First-principles data

formula  space group  system  method  remark  electron-wind coefficient K, the wind's effective charge times the resistivity (negative if pushed along the electron flow) (current along the jump) [μΩ cm]
wolfram  Im3̄m  hop of a single In impurity into an adjacent W vacancy, 2.74 Å jump with fractional vector 0.5, 0.5, 0.5  LAK + a wind-force scattering model  the same calculation in r2SCAN missed its lab check; the calculated sign isn't robust; its sign is often wrong in transition metals  7
elemental tantalum  Im3̄m  hop of a single Ti impurity into an adjacent Ta vacancy, 2.86 Å jump with fractional vector 0.5, 0.5, 0.5  PBEsol + a wind-force scattering model  the same calculation in r2SCAN missed its lab check; its sign is often wrong in transition metals  60
molybdenum  Im3̄m  hop of a single Nb impurity into an adjacent Mo vacancy, 2.73 Å jump with fractional vector 0.5, 0.5, 0.5  PBEsol + a wind-force scattering model  the same calculation in r2SCAN missed its lab check; its sign is often wrong in transition metals  80
ditantalum silicide  I4/mcm  exchange of a host Ta atom with a neighboring Ta vacancy, 3.23 Å jump with fractional vector 0, -0.33, 0.5  PBEsol + a wind-force scattering model  the same calculation in r2SCAN missed its lab check; its sign is often wrong in transition metals  -120